Computed values

Calculations on the reaction [C2H6N]* + RuCpEt(CO)2 → [C2H6N]Ru(C5H5)Et(CO)* + CO (RuCpEt(CO)2 = dicarbonyl(cyclopentadienyl)(ethyl)ruthenium) at a full inhibitor layer of bis(dimethylamino)dimethylsilane (bound by SiMe2(NMe2)2 → SiC4H12N* + C2H6N*; 1.1 per nm²), less one molecule per cell, on bare TiN(100) (1.78 nm² cell, gas at 10 Pa) with transition-state theory on optB88-vdW//r2SCAN+rVV10 (remark: not checked against measurements; an unconfirmed saddle; with estimated vibrations) yield a log₁₀ of the net reaction rate per surface site (s⁻¹) at 150 °C, side reactions ignored of -16.0, a log₁₀ of the net reaction rate per surface site (s⁻¹) at 250 °C, side reactions ignored of -13.3 and a log₁₀ of the net reaction rate per surface site (s⁻¹) at 350 °C, side reactions ignored of -11.5.
Calculations on the reaction [C3H4F3S]* + Hf(NMe2)4 → NMe2* + [C3H4F3S]Hf(NMe2)3 (Hf(NMe2)4 = tetrakis(dimethylamido)hafnium) at a full inhibitor layer of CF3C2H4SH (bound by CF3C2H4SH + OH* → C3H4SF3* + H2O; 3.3 per nm²) on amorphous HfO2 with 6.7 OH/nm² (cell footprint 1.19 nm², gas pressure set to 10 Pa) with transition-state theory on optB88-vdW//r2SCAN+rVV10 (remark: not checked against measurements; from a constrained structure, not a true saddle; one patch of a glass that a learned potential made; with estimated vibrations) yield a log₁₀ of the net reaction rate per surface site (s⁻¹) at 150 °C, side reactions ignored of -17.8, a log₁₀ of the net reaction rate per surface site (s⁻¹) at 250 °C, side reactions ignored of -16.0 and a log₁₀ of the net reaction rate per surface site (s⁻¹) at 350 °C, side reactions ignored of -14.7.
Calculations on the reaction Ru(PhEt)(Et-chd) → Ru(PhEt)* + Et-chd (Ru(PhEt)(Et-chd) = (1-ethyl-1,4-cyclohexadiene)(ethylbenzene)ruthenium) on amorphous SiO2 with 4.1 F per nm² (1.45 nm² cell, gas at 10 Pa) with transition-state theory on optB88-vdW//r2SCAN+rVV10 (remark: r2SCAN+rVV10 missed its lab check on sticking probabilities; a higher saddle may lie on the way; a lower path may exist; a structure isn't fully relaxed; an unconfirmed saddle; an upper limit; crowded by its periodic images; one patch of a glass that a learned potential made; the slab has a lower form) yield a log₁₀ of the net reaction rate per surface site (s⁻¹) at 150 °C, side reactions ignored of -26.0, a log₁₀ of the net reaction rate per surface site (s⁻¹) at 250 °C, side reactions ignored of -20.0, a log₁₀ of the net reaction rate per surface site (s⁻¹) at 350 °C, side reactions ignored of -15.9 and a log₁₀ of the net reaction rate per surface site (s⁻¹) at 450 °C, side reactions ignored of -13.0.
With transition-state theory on rev-vdW-DF2//r2SCAN+rVV10, we obtain for the reaction MoO2Cl2 → MoO2Cl* + Cl* at a full inhibitor layer of acetic acid (bound by AcOH → C2H3O2* + ½ H2; 5.2 per nm²) on bare cubic TaN(100), distorted (1.54 nm² cell, gas at 10 Pa) (remark: not checked against measurements; no saddle was found; the adsorbed precursor is ionized, so this holds only at about one per cell; the ideal slab's distortion is peculiar to this cell; the product can fall back, so it assumes a further step that takes 1 s; the products lie above the transition state; with estimated vibrations) a log₁₀ of the net reaction rate per surface site (s⁻¹) at 250 °C, side reactions ignored of -28.9, a log₁₀ of the net reaction rate per surface site (s⁻¹) at 400 °C, side reactions ignored of -25.8 and a log₁₀ of the net reaction rate per surface site (s⁻¹) at 550 °C, side reactions ignored of -23.8.
With transition-state theory on r2SCAN+rVV10, we obtain for the reaction AlCl3 → AlCl3* (between the inhibitors) at a full inhibitor layer of butanethiol (bound by BuSH → C4H9S* + ½ H2; 6.1 per nm²), less one molecule per cell, on bare W(110) (1.48 nm² cell, gas at 10 Pa) (remark: not checked against measurements; from a constrained structure, not a true saddle; the inhibitors move aside, over an unknown barrier; the reference layer relaxed to a lower form; the top may be a constrained point on the way into the layer; with estimated vibrations) a log₁₀ of the net reaction rate per surface site (s⁻¹) at 150 °C, side reactions ignored of -5.3, a log₁₀ of the net reaction rate per surface site (s⁻¹) at 250 °C, side reactions ignored of -4.3 and a log₁₀ of the net reaction rate per surface site (s⁻¹) at 350 °C, side reactions ignored of -3.6.
With transition-state theory on r2SCAN+rVV10, we obtain for the reaction HfCp(NMe2)3 → Hf(C5H5)(NMe2)2* + NMe2* (HfCp(NMe2)3 = (cyclopentadienyl)tris(dimethylamido)hafnium) on H/Ru(0001) (θ = 1 ML, fcc hollows) (cell footprint 1.01 nm², gas pressure set to 10 Pa) (remark: this method missed its lab check on sticking probabilities; a lower, reacted state exists; an approximate top, which may be no true saddle; another reaction may be faster; crowded by its periodic images; the product can fall back, so it assumes a further step that takes 1 s; with estimated vibrations) a log₁₀ of the net reaction rate per surface site (s⁻¹) at 350 °C, side reactions ignored of -16.3 and a log₁₀ of the net reaction rate per surface site (s⁻¹) at 450 °C, side reactions ignored of -16.5.
With transition-state theory on ωB97M-V//r2SCAN+rVV10, we obtain for the reaction Si(nPr)(OMe)3 → Si(nPr)(OMe)2* + OMe* (Si(nPr)(OMe)3 = trimethoxy(propyl)silane) on amorphous WO3 with 4.1 OH per nm² (a model of tungsten's native oxide) (1.46 nm² cell, gas at 10 Pa) (remark: r2SCAN+rVV10 missed its lab check on sticking probabilities; a higher saddle may lie on the way; an unconfirmed saddle; from a constrained structure, not a true saddle; one patch of a glass that a learned potential made; the product can fall back, so it assumes a further step that takes 1 s; with estimated vibrations) a log₁₀ of the net reaction rate per surface site (s⁻¹) at 150 °C, side reactions ignored of -5.2, a log₁₀ of the net reaction rate per surface site (s⁻¹) at 250 °C, side reactions ignored of -7.7, a log₁₀ of the net reaction rate per surface site (s⁻¹) at 350 °C, side reactions ignored of -9.5 and a log₁₀ of the net reaction rate per surface site (s⁻¹) at 450 °C, side reactions ignored of -10.7.
Calculations on the reaction [C4H10O3P]* + Ru(tmm)(CO)3 → [C4H10O3P]Ru(tmm)(CO)2* + CO (Ru(tmm)(CO)3 = tricarbonyl(trimethylenemethane)ruthenium) at a full inhibitor layer of butylphosphonic acid (bound by BuPO3H2 → PC4H10O3* + ½ H2; 5.4 per nm²) on pristine Cu(111) (cell footprint 1.48 nm², gas pressure set to 10 Pa) with transition-state theory on rev-vdW-DF2//r2SCAN+rVV10 (remark: not checked against measurements; from a constrained structure, not a true saddle; the final products' energy is unknown; with estimated vibrations) yield a log₁₀ of the net reaction rate per surface site (s⁻¹) at 150 °C, side reactions ignored of -65.6, a log₁₀ of the net reaction rate per surface site (s⁻¹) at 250 °C, side reactions ignored of -53.3 and a log₁₀ of the net reaction rate per surface site (s⁻¹) at 350 °C, side reactions ignored of -44.9.
With transition-state theory on rev-vdW-DF2//r2SCAN+rVV10, we obtain for the reaction Ru(chd)(CO)3 → Ru(chd)(CO)2* + CO* (Ru(chd)(CO)3 = tricarbonyl(1,3-cyclohexadiene)ruthenium) on disordered RuO2 adlayer on Ru(0001) with surface OH coverage of 3.8 per nm² (model of native RuOx on Ru) (cell footprint 1.57 nm², gas pressure set to 10 Pa) (remark: this method missed its lab check on sticking probabilities; a lower, reacted state exists; its electronic state is in doubt; one patch of a glass that a learned potential made; the product can fall back, so it assumes a further step that takes 1 s; with estimated vibrations) a log₁₀ of the net reaction rate per surface site (s⁻¹) at 150 °C, side reactions ignored of -10.1, a log₁₀ of the net reaction rate per surface site (s⁻¹) at 250 °C, side reactions ignored of -11.2, a log₁₀ of the net reaction rate per surface site (s⁻¹) at 350 °C, side reactions ignored of -12.0 and a log₁₀ of the net reaction rate per surface site (s⁻¹) at 450 °C, side reactions ignored of -12.5.
Calculations on the reaction Mo(PhEt)2 → C16H19Mo* + H* (by C-H scission; Mo(PhEt)2 = bis(ethylbenzene)molybdenum) on wurtzite-structure (B4) CoO(0001) with 5.7 bridging OH per nm², standing in for the native oxide of cobalt (cell footprint 1.40 nm², gas pressure set to 10 Pa) with transition-state theory on r2SCAN+rVV10 (remark: this method missed its lab check on sticking probabilities; a lower path may exist; a spin crossing wasn't calculated; a structure isn't fully relaxed; the product can fall back, so it assumes a further step that takes 1 s; with estimated vibrations) yield a log₁₀ of the net reaction rate per surface site (s⁻¹) at 150 °C, side reactions ignored of -20.3, a log₁₀ of the net reaction rate per surface site (s⁻¹) at 250 °C, side reactions ignored of -19.1, a log₁₀ of the net reaction rate per surface site (s⁻¹) at 350 °C, side reactions ignored of -18.3 and a log₁₀ of the net reaction rate per surface site (s⁻¹) at 450 °C, side reactions ignored of -17.6.
Calculations on the reaction [C7H5O2]* + MoO2Cl2 → Cl* + [C7H5O2]MoO2Cl* at a full inhibitor layer of benzoic acid (bound by PhCOOH → C7H5O2* + ½ H2; 2.0 per nm²) on bare Mo(110) (1.54 nm² cell, gas at 10 Pa) with transition-state theory on rev-vdW-DF2//r2SCAN+rVV10 (remark: not checked against measurements; a lower path may exist; from a constrained structure, not a true saddle; the product can fall back, so it assumes a further step that takes 1 s; the top may be a constrained point on the way into the layer; with estimated vibrations) yield a log₁₀ of the net reaction rate per surface site (s⁻¹) at 250 °C, side reactions ignored of -10.2, a log₁₀ of the net reaction rate per surface site (s⁻¹) at 400 °C, side reactions ignored of -8.3 and a log₁₀ of the net reaction rate per surface site (s⁻¹) at 550 °C, side reactions ignored of -9.2.
With transition-state theory on optB88-vdW//r2SCAN+rVV10, we obtain for the reaction Ru(PhEt)(Et-chd) → Ru(PhEt)* + Et-chd (Ru(PhEt)(Et-chd) = (1-ethyl-1,4-cyclohexadiene)(ethylbenzene)ruthenium) on amorphous Al2O3 with 7.2 OH/nm² (cell footprint 1.11 nm², gas pressure set to 10 Pa) (remark: r2SCAN+rVV10 missed its lab check on sticking probabilities; a lower path may exist; an upper limit; from a constrained structure, not a true saddle; one patch of a glass that a learned potential made; the slab has a lower form; with estimated vibrations) a log₁₀ of the net reaction rate per surface site (s⁻¹) at 150 °C, side reactions ignored of -17.0, a log₁₀ of the net reaction rate per surface site (s⁻¹) at 250 °C, side reactions ignored of -13.2, a log₁₀ of the net reaction rate per surface site (s⁻¹) at 350 °C, side reactions ignored of -11.5 and a log₁₀ of the net reaction rate per surface site (s⁻¹) at 450 °C, side reactions ignored of -10.2.